Relaxed structures from a DFT study of Zr on Si's site at the Lomer edge dislocation in Si (Fd-3m)

They can include metastable forms and reference structures, such as a clean host or a free molecule. Learned potentials proposed many of the starting structures, and made any amorphous part.

The defect in the dipole's cell (Si559Zr, charge +2), relaxed in r2SCAN:
560
Lattice="19.118 -19.3038 -1.9265 19.1181 19.3038 1.9234 0 0 15.3992" pbc="T T T"
Si 19.212 -17.248 0
Si 21.222 -15.865 -0.002
Si 17.41 -15.827 0.006
Si 15.896 -11.684 -0.003
Si 19.632 -11.737 -0.002
Si 23.467 -11.736 -0.002
Si 12.128 -11.561 -0.001
Si 25.445 -10.376 0
Si 10.197 -10.293 0
Si 14.053 -10.295 -0.001
Si 17.784 -10.32 -0.003
Si 21.552 -10.344 -0.002
Si 8.272 -6.473 0
Si 12.11 -6.473 -0.001
Si 15.817 -6.309 -0.002
Si 19.52 -6.194 -0.002
Si 23.386 -6.169 -0.001
Si 27.312 -6.084 0.012
Si 31.319 -6.086 0.013
Si 10.192 -5.235 0
Si 6.491 -5.02 0.001
Si 13.894 -5.019 -0.001
Si 17.572 -4.81 -0.002
Si 21.384 -4.804 -0.003
Si 25.271 -4.737 -0.006
Si 33.358 -4.739 -0.006
Si 9.001 -1.242 0
Si 11.38 -1.242 0.001
Si 5.42 -0.762 0
Si 14.961 -0.761 -0.001
Si 1.56 -0.706 0.001
Si 18.827 -0.705 0
Si 22.695 -0.662 0
Si 35.934 -0.662 -0.001
Si 26.57 -0.487 0.019
Si 32.063 -0.488 0.017
Si 29.316 -4.734 0.052
Si 18.853 -18.593 1.922
Si 17.593 -14.479 1.928
Si 21.4 -14.496 1.923
Si 19.54 -13.101 1.925
Si 23.397 -13.136 1.924
Si 15.828 -12.997 1.922
Si 10.192 -9.014 1.924
Si 14.048 -9.012 1.923
Si 17.78 -8.984 1.922
Si 21.548 -8.954 1.923
Si 25.435 -8.951 1.931
Si 29.314 -8.931 1.923
Si 8.263 -7.746 1.925
Si 12.127 -7.746 1.925
Si 15.893 -7.621 1.924
Si 19.624 -7.561 1.923
Si 23.465 -7.57 1.924
Si 27.356 -7.51 1.936
Si 10.19 -3.992 1.925
Si 6.585 -3.72 1.926
Si 13.795 -3.72 1.924
Si 17.375 -3.455 1.922
Si 21.204 -3.432 1.922
Si 25.152 -3.342 1.92
Si 33.478 -3.344 1.92
Si 29.317 -3.1 1.884
Si 8.504 -2.474 1.925
Si 11.877 -2.474 1.926
Si 4.99 -2.093 1.925
Si 15.393 -2.091 1.924
Si 19.191 -2.047 1.924
Si 23.049 -2.016 1.922
Si 35.581 -2.017 1.92
Si 27.036 -1.882 1.904
Si 31.596 -1.883 1.903
Si 7.942 1.898 1.925
Si 12.441 1.898 1.925
Si 3.947 2.023 1.925
Si 16.439 2.022 1.926
Si 20.297 2.053 1.926
Si 24.078 2.118 1.943
Si 34.554 2.12 1.939
Si 27.632 2.47 1.918
Si 31.003 2.47 1.918
Si 10.191 3.114 1.925
Si 6.048 3.346 1.925
Si 14.338 3.344 1.926
Si 18.286 3.435 1.927
Si 22.105 3.474 1.935
Si 25.709 3.716 1.923
Si 32.927 3.716 1.92
Si 29.318 3.99 1.922
Si 8.257 7.481 1.925
Si 12.132 7.48 1.925
Si 16.04 7.564 1.926
Si 19.876 7.563 1.926
Si 23.612 7.618 1.925
Si 27.38 7.743 1.923
Si 10.194 8.921 1.926
Si 14.062 8.925 1.927
Si 17.955 8.956 1.926
Si 21.725 8.982 1.926
Si 25.458 9.009 1.924
Si 23.685 12.993 1.925
Si 16.124 13.132 1.925
Si 19.986 13.107 1.926
Si 18.125 14.497 1.924
Si 21.934 14.49 1.924
Si 19.205 -17.252 3.847
Si 21.217 -15.868 3.846
Si 17.395 -15.842 3.846
Si 15.895 -11.684 3.847
Si 19.634 -11.734 3.847
Si 12.127 -11.56 3.848
Si 10.197 -10.293 3.85
Si 14.053 -10.295 3.849
Si 17.783 -10.32 3.847
Si 21.554 -10.342 3.848
Si 8.271 -6.472 3.85
Si 12.111 -6.472 3.849
Si 15.82 -6.308 3.847
Si 19.526 -6.191 3.847
Si 23.395 -6.165 3.847
Si 27.35 -6.032 3.84
Si 31.28 -6.033 3.84
Si 10.192 -5.235 3.85
Si 13.895 -5.019 3.849
Si 17.577 -4.81 3.848
Si 21.393 -4.803 3.847
Si 25.286 -4.737 3.845
Si 33.342 -4.739 3.845
Si 29.315 -4.564 3.833
Si 9.001 -1.241 3.849
Si 5.415 -0.763 3.85
Si 14.966 -0.762 3.849
Si 1.548 -0.708 3.849
Si 18.838 -0.707 3.849
Si 22.717 -0.667 3.848
Si 35.913 -0.668 3.846
Si 26.662 -0.547 3.844
Si 31.972 -0.547 3.843
Si 7.546 0.549 3.849
Si 12.837 0.549 3.85
Si 3.607 0.67 3.849
Si 20.658 0.71 3.849
Si 24.528 0.767 3.85
Si 34.106 0.768 3.846
Si 28.127 1.238 3.845
Si 30.509 1.238 3.844
Si 6.172 4.742 3.85
Si 25.611 5.016 3.848
Si 33.019 5.017 3.845
Si 29.316 5.232 3.848
Si 23.685 6.305 3.85
Si 27.397 6.47 3.848
Si 31.237 6.47 3.847
Si 25.456 10.292 3.849
Si 23.614 11.682 3.85
Si 22.126 15.846 3.849
Si 18.303 15.868 3.848
Si 20.315 17.254 3.847
Si 23.467 -11.737 3.851
Si 25.444 -10.376 3.855
Si 6.489 -5.02 3.85
Si 11.38 -1.242 3.85
Si 16.779 0.67 3.85
Si 10.193 4.574 3.85
Si 14.215 4.74 3.851
Si 18.107 4.805 3.852
Si 21.916 4.822 3.857
Si 8.232 6.036 3.851
Si 12.154 6.035 3.851
Si 16.109 6.165 3.852
Si 19.97 6.199 3.854
Si 14.074 10.35 3.859
Si 17.96 10.347 3.85
Si 21.727 10.317 3.851
Si 16.044 11.731 3.851
Si 19.883 11.74 3.85
Si 12.154 11.792 3.863
Si 18.853 -18.593 5.772
Si 17.592 -14.48 5.765
Si 21.398 -14.499 5.77
Si 19.538 -13.103 5.768
Si 23.394 -13.141 5.771
Si 15.827 -12.998 5.772
Si 10.192 -9.014 5.774
Si 14.049 -9.011 5.773
Si 17.782 -8.983 5.771
Si 21.552 -8.951 5.772
Si 25.45 -8.93 5.772
Si 29.314 -8.923 5.772
Si 8.262 -7.746 5.775
Si 12.127 -7.746 5.774
Si 15.895 -7.62 5.773
Si 19.627 -7.559 5.772
Si 23.469 -7.565 5.772
Si 27.379 -7.475 5.772
Si 10.19 -3.991 5.774
Si 6.584 -3.72 5.775
Si 13.796 -3.72 5.773
Si 17.378 -3.455 5.772
Si 21.21 -3.433 5.772
Si 25.162 -3.342 5.772
Si 33.468 -3.344 5.772
Si 29.317 -3.107 5.772
Si 8.504 -2.474 5.774
Si 11.877 -2.474 5.775
Si 4.988 -2.094 5.774
Si 15.395 -2.092 5.774
Si 19.196 -2.049 5.774
Si 23.057 -2.019 5.773
Si 35.573 -2.02 5.771
Si 27.058 -1.893 5.773
Si 31.575 -1.894 5.772
Si 7.941 1.897 5.774
Si 12.443 1.897 5.774
Si 3.943 2.022 5.774
Si 16.443 2.021 5.775
Si 20.304 2.05 5.773
Si 24.103 2.095 5.774
Si 34.529 2.098 5.77
Si 27.629 2.469 5.772
Si 31.005 2.469 5.771
Si 10.191 3.112 5.774
Si 6.046 3.344 5.773
Si 14.339 3.342 5.775
Si 18.292 3.432 5.775
Si 22.12 3.459 5.776
Si 25.71 3.716 5.773
Si 32.925 3.717 5.77
Si 29.318 3.986 5.772
Si 8.258 7.483 5.776
Si 12.131 7.483 5.776
Si 16.041 7.564 5.779
Si 19.874 7.567 5.776
Si 23.614 7.618 5.774
Si 27.38 7.743 5.772
Si 10.194 8.927 5.776
Si 14.064 8.925 5.782
Si 17.954 8.958 5.776
Si 21.726 8.981 5.776
Si 25.459 9.009 5.774
Si 23.682 12.995 5.774
Si 16.115 13.136 5.773
Si 19.98 13.109 5.774
Si 18.115 14.498 5.773
Si 21.929 14.49 5.774
Si 19.211 -17.249 7.695
Si 21.221 -15.867 7.696
Si 17.41 -15.828 7.688
Si 15.896 -11.684 7.696
Si 19.632 -11.738 7.694
Si 23.466 -11.738 7.692
Si 12.128 -11.561 7.697
Si 25.443 -10.377 7.689
Si 10.197 -10.294 7.699
Si 14.053 -10.295 7.697
Si 17.784 -10.32 7.695
Si 21.552 -10.345 7.695
Si 8.271 -6.473 7.699
Si 12.111 -6.473 7.699
Si 15.82 -6.308 7.697
Si 19.526 -6.192 7.696
Si 23.395 -6.165 7.698
Si 27.35 -6.032 7.704
Si 31.28 -6.034 7.704
Si 10.192 -5.235 7.699
Si 6.489 -5.02 7.7
Si 13.896 -5.019 7.698
Si 17.577 -4.81 7.697
Si 21.393 -4.803 7.697
Si 25.286 -4.737 7.699
Si 33.342 -4.739 7.699
Si 29.315 -4.564 7.711
Si 9 -1.242 7.699
Si 11.38 -1.242 7.7
Si 5.415 -0.763 7.699
Si 14.966 -0.762 7.698
Si 1.548 -0.708 7.698
Si 18.838 -0.707 7.698
Si 22.717 -0.667 7.697
Si 35.912 -0.668 7.695
Si 26.662 -0.547 7.701
Si 31.972 -0.547 7.7
Si 7.545 0.549 7.699
Si 12.837 0.549 7.699
Si 3.607 0.67 7.698
Si 16.78 0.67 7.7
Si 20.658 0.71 7.699
Si 24.528 0.767 7.698
Si 34.106 0.768 7.695
Si 28.127 1.239 7.699
Si 30.509 1.238 7.699
Si 10.193 4.572 7.699
Si 6.172 4.741 7.698
Si 14.215 4.74 7.699
Si 18.11 4.801 7.699
Si 21.917 4.821 7.693
Si 25.612 5.015 7.699
Si 33.019 5.017 7.696
Si 29.316 5.232 7.695
Si 8.233 6.035 7.698
Si 12.154 6.035 7.699
Si 16.113 6.159 7.699
Si 19.971 6.198 7.697
Si 23.686 6.305 7.699
Si 27.397 6.469 7.697
Si 31.237 6.469 7.696
Si 17.956 10.349 7.7
Si 21.724 10.319 7.699
Si 25.455 10.293 7.698
Si 14.059 10.372 7.699
Si 16.039 11.736 7.699
Si 19.88 11.741 7.699
Si 23.612 11.682 7.699
Si 12.13 11.828 7.699
Si 22.123 15.846 7.699
Si 18.297 15.868 7.698
Si 20.311 17.253 7.697
Si 18.866 -18.59 9.621
Si 17.592 -14.481 9.619
Si 21.4 -14.496 9.62
Si 19.539 -13.103 9.62
Si 23.397 -13.136 9.62
Si 15.829 -12.996 9.621
Si 10.192 -9.015 9.623
Si 14.048 -9.012 9.622
Si 17.78 -8.985 9.62
Si 21.548 -8.955 9.62
Si 25.435 -8.952 9.613
Si 29.313 -8.932 9.622
Si 8.262 -7.747 9.624
Si 12.127 -7.747 9.624
Si 15.893 -7.621 9.622
Si 19.624 -7.561 9.62
Si 23.464 -7.571 9.62
Si 27.355 -7.511 9.608
Si 10.19 -3.992 9.624
Si 6.585 -3.72 9.625
Si 13.795 -3.72 9.622
Si 17.375 -3.455 9.621
Si 21.204 -3.433 9.622
Si 25.152 -3.341 9.624
Si 33.479 -3.344 9.624
Si 8.504 -2.474 9.624
Si 11.877 -2.474 9.624
Si 4.99 -2.094 9.624
Si 15.393 -2.091 9.623
Si 19.191 -2.048 9.624
Si 23.049 -2.016 9.624
Si 35.581 -2.017 9.622
Si 27.036 -1.882 9.641
Si 31.597 -1.883 9.64
Si 7.942 1.897 9.623
Si 12.441 1.897 9.623
Si 3.947 2.023 9.622
Si 16.439 2.022 9.623
Si 20.298 2.052 9.622
Si 24.078 2.118 9.604
Si 34.554 2.12 9.602
Si 27.632 2.47 9.626
Si 31.003 2.47 9.625
Si 10.191 3.113 9.623
Si 6.048 3.345 9.622
Si 14.338 3.343 9.624
Si 18.288 3.433 9.625
Si 22.105 3.473 9.616
Si 25.709 3.715 9.624
Si 32.926 3.716 9.621
Si 29.318 3.99 9.622
Si 8.258 7.483 9.622
Si 12.131 7.482 9.622
Si 16.041 7.563 9.619
Si 19.876 7.563 9.623
Si 23.612 7.618 9.623
Si 27.38 7.743 9.621
Si 10.194 8.927 9.622
Si 14.064 8.925 9.615
Si 17.955 8.956 9.622
Si 21.725 8.981 9.624
Si 25.458 9.008 9.622
Si 23.682 12.994 9.624
Si 16.115 13.136 9.624
Si 19.98 13.109 9.624
Si 18.115 14.498 9.624
Si 21.929 14.49 9.623
Si 29.317 -3.1 9.66
Si 19.213 -17.247 11.547
Si 21.223 -15.865 11.546
Si 17.407 -15.831 11.546
Si 15.896 -11.684 11.546
Si 19.632 -11.738 11.546
Si 23.467 -11.737 11.546
Si 12.128 -11.561 11.547
Si 25.444 -10.377 11.544
Si 10.197 -10.294 11.549
Si 14.053 -10.295 11.548
Si 17.784 -10.32 11.546
Si 21.552 -10.344 11.546
Si 8.272 -6.473 11.549
Si 12.11 -6.474 11.548
Si 15.817 -6.309 11.546
Si 19.52 -6.194 11.545
Si 23.386 -6.17 11.545
Si 27.311 -6.085 11.531
Si 31.319 -6.086 11.531
Si 10.192 -5.236 11.549
Si 6.491 -5.02 11.549
Si 13.894 -5.019 11.548
Si 17.572 -4.81 11.547
Si 21.384 -4.804 11.547
Si 25.27 -4.738 11.549
Si 29.315 -4.735 11.492
Si 33.359 -4.74 11.549
Si 9.001 -1.242 11.548
Si 11.38 -1.242 11.549
Si 5.42 -0.762 11.548
Si 14.961 -0.761 11.547
Si 1.559 -0.706 11.547
Si 18.827 -0.705 11.546
Si 22.695 -0.662 11.545
Si 35.933 -0.662 11.543
Si 26.569 -0.487 11.527
Si 32.063 -0.488 11.526
Si 12.834 0.549 11.549
Si 7.548 0.55 11.548
Si 3.613 0.672 11.548
Si 16.773 0.671 11.549
Si 20.645 0.712 11.549
Si 24.479 0.807 11.527
Si 34.154 0.807 11.524
Si 10.193 4.573 11.547
Si 6.172 4.742 11.547
Si 14.214 4.74 11.548
Si 18.106 4.805 11.548
Si 21.917 4.82 11.547
Si 25.609 5.017 11.548
Si 33.021 5.018 11.545
Si 29.315 5.235 11.545
Si 8.232 6.036 11.547
Si 12.154 6.035 11.547
Si 16.108 6.165 11.547
Si 19.971 6.197 11.549
Si 23.684 6.306 11.549
Si 27.395 6.47 11.547
Si 31.239 6.47 11.546
Si 14.074 10.349 11.539
Si 17.96 10.345 11.548
Si 21.726 10.317 11.548
Si 25.456 10.291 11.547
Si 16.044 11.73 11.546
Si 19.883 11.739 11.548
Si 23.614 11.681 11.548
Si 12.154 11.792 11.534
Si 22.126 15.846 11.548
Si 18.303 15.868 11.548
Si 20.315 17.254 11.547
Si 28.12 1.231 11.551
Si 30.514 1.231 11.551
Si 18.867 -18.589 13.473
Si 17.592 -14.48 13.473
Si 21.4 -14.496 13.472
Si 19.539 -13.103 13.472
Si 23.397 -13.136 13.472
Si 15.829 -12.996 13.472
Si 10.192 -9.015 13.473
Si 14.048 -9.012 13.472
Si 17.781 -8.984 13.471
Si 21.549 -8.954 13.471
Si 25.44 -8.947 13.472
Si 29.314 -8.938 13.472
Si 8.262 -7.746 13.474
Si 12.127 -7.746 13.474
Si 15.894 -7.621 13.473
Si 19.625 -7.56 13.472
Si 23.466 -7.57 13.472
Si 27.366 -7.508 13.472
Si 10.19 -3.993 13.474
Si 6.591 -3.722 13.475
Si 13.79 -3.721 13.473
Si 17.359 -3.457 13.471
Si 21.163 -3.437 13.471
Si 25.06 -3.337 13.472
Si 33.569 -3.339 13.471
Zr 29.317 -2.957 13.47
Si 8.507 -2.474 13.474
Si 11.875 -2.473 13.475
Si 5 -2.093 13.474
Si 15.384 -2.091 13.474
Si 19.168 -2.046 13.474
Si 22.992 -2.021 13.473
Si 35.638 -2.022 13.471
Si 26.825 -1.782 13.473
Si 31.806 -1.784 13.471
Si 7.943 1.898 13.473
Si 12.441 1.898 13.474
Si 3.948 2.024 13.473
Si 16.438 2.023 13.474
Si 20.296 2.054 13.473
Si 24.084 2.114 13.473
Si 34.549 2.116 13.47
Si 27.632 2.474 13.471
Si 31.003 2.475 13.471
Si 10.191 3.114 13.473
Si 6.048 3.346 13.473
Si 14.337 3.344 13.474
Si 18.285 3.436 13.475
Si 22.108 3.47 13.475
Si 25.708 3.717 13.473
Si 32.927 3.718 13.47
Si 29.318 3.993 13.471
Si 8.257 7.481 13.472
Si 12.132 7.48 13.473
Si 16.04 7.564 13.473
Si 19.876 7.563 13.474
Si 23.612 7.618 13.474
Si 27.38 7.742 13.472
Si 10.194 8.921 13.472
Si 14.062 8.925 13.471
Si 17.955 8.956 13.474
Si 21.725 8.982 13.474
Si 25.458 9.008 13.473
Si 23.685 12.993 13.473
Si 16.124 13.131 13.472
Si 19.986 13.107 13.472
Si 18.125 14.497 13.473
Si 21.934 14.49 13.473
Si 12.834 0.55 15.4
Si 7.548 0.55 15.399
Si 3.614 0.673 15.399
Si 16.773 0.672 15.4
Si 20.644 0.714 15.4
Si 24.48 0.807 15.42
Si 34.155 0.808 15.417
Si 28.121 1.232 15.391
Si 30.514 1.231 15.391
Si 10.193 4.573 15.399
Si 6.172 4.742 15.398
Si 14.215 4.74 15.4
Si 18.106 4.805 15.4
Si 21.917 4.82 15.401
Si 25.609 5.017 15.398
Si 33.021 5.018 15.395
Si 29.315 5.235 15.397
Si 8.232 6.036 15.399
Si 12.154 6.035 15.399
Si 16.109 6.164 15.4
Si 19.971 6.197 15.401
Si 23.684 6.306 15.399
Si 27.395 6.47 15.398
Si 31.239 6.47 15.397
Si 17.959 10.346 15.399
Si 21.726 10.318 15.399
Si 25.455 10.291 15.398
Si 14.069 10.354 15.399
Si 16.042 11.731 15.398
Si 19.882 11.741 15.399
Si 23.614 11.682 15.399
Si 12.143 11.795 15.398
Si 22.142 15.844 15.398
Si 18.344 15.864 15.398
Si 20.339 17.256 15.397
